Simulation summary

At the EV93 level, LiNa₃H₄Te₄ [P1] shows an effective mass of electrons of 0.65 m₀. According to AM05, CdRb₂GeS₄ [I4̄] has an effective mass of electrons of 0.39 m₀. According to mBEEF, LiNaS [F4̄3m] has an effective mass of electrons of 0.39 m₀. According to r2SCAN, La₂OS₂ [Ibam] has an effective mass of electrons of 0.46 m₀. At the rVV10 level, Sc₂SSe₂ [R3̄m] shows an effective mass of electrons of 0.57 m₀. According to WC, Zn₂MgSrBa₂Se₆ [C2/m] has an effective mass of electrons of 0.41 m₀. According to PBEsol, CsNbO3 [R3m] has an effective mass of electrons of 1.64 m₀. At the AK13 level, ZnK₄Sb₂ [R3̄m] shows an effective mass of electrons of 3.68 m₀. According to LDA, Sc₃AgAs₂Se₂ [P4̄m2] has an effective mass of electrons of 1.26 m₀. At the LDA (VWN) level, AlGa₂BN₄ [P4̄2m] shows an effective mass of electrons of 0.30 m₀. At the r2SCAN level, AlNbO4 [F-43m] shows an effective mass of electrons of 2.38 m₀. At the r2SCAN level, Hg₂SnTl₂Te₄ [C2/m] shows an effective mass of electrons of 0.20 m₀. At the BLYP level, Cu2MgSiSeTe3 [Cm] shows an effective mass of electrons of 0.11 m₀. According to r2SCAN+D3(BJ), Al₂SeS [R3m] has an effective mass of electrons of 0.50 m₀. According to MGGAC, In₄CaSrO₈ [F4̄3m] has an effective mass of electrons of 0.31 m₀. At the PBEsol level, WMoSe₂Te₂ [P6̄m2] shows an effective mass of electrons of 0.45 m₀. According to PBEsol, NiSrTeO₆ [P312] has an effective mass of electrons of 2.04 m₀. According to PBEsol+D3(BJ), RbCsS [R3̄m] has an effective mass of electrons of 0.34 m₀. According to r2SCAN, Sr₂SbBr [I4₁/amd] (remark: doubtful) has an effective mass of electrons of 0.40 m₀. At the HSE06 level, Ca2PbS3 [P-3m1] shows an effective mass of electrons of 0.33 m₀. According to vdW-DF3-opt2, RhAgCs₂Cl₆ [P3̄m1] (remark: doubtful) has an effective mass of electrons of 1.33 m₀. According to LDA, AlHg₂CuS₄ [I4̄2m] has an effective mass of electrons of 0.07 m₀. At the r2SCAN+D3(BJ)-ATM level, BaCaOS [P63mc] shows an effective mass of electrons of 0.38 m₀. According to LDA, GaInS₂ [R3m] has an effective mass of electrons of 0.15 m₀. According to rVV10, Hf3S5Se [Cm] (remark: doubtful) has an effective mass of electrons of 0.60 m₀. At the r2SCAN level, CdTlFBr₂ [P2₁/m] shows an effective mass of electrons of 0.51 m₀. According to HSE06, InB₂N₃ [P3m1] has an effective mass of electrons of 0.60 m₀. According to TASK, RbMg4P3 [P4/mmm] has an effective mass of electrons of 0.41 m₀. According to TASK, Ga2AlBAs4 [P-42m] has an effective mass of electrons of 0.22 m₀. According to r2SCAN, ZnHgCd₂Te₄ [Pmm2] has an effective mass of electrons of 0.07 m₀. At the PBEsol level, MgLiP [P6₃mc] shows an effective mass of electrons of 0.36 m₀. According to r2SCAN+rVV10, Zn₃Mg₂S₃Te₂ [R3m] has an effective mass of electrons of 0.23 m₀.